Computed values

ωB97M-V//ωB97X-D3(BJ) gives gaseous Nb(OEt)3 (name: triethoxoniobium) a Nb 4d character of the vertically ionized orbital of 66 %, a Nb 5s character of the vertically ionized orbital of 30 % and an rms radius of the hole orbital for vertical ionization of 1.6 angstrom.